Calculated properties

formula & space group & theory & ρ [g/cm3] & nearest-neighbor distance averaged over all atoms [Å] & cell parameter a [Å] & lattice constant b [Å] & c-axis lattice parameter [Å] & mean distance between the silver site and the 4 closest atoms [Å] \\
\hline
triclinic SnZnAg2S3Se & #1 & r2SCAN meta-GGA & 5.023 & 2.416 & 5.833 & 5.924 & 6.867 & 2.584 \\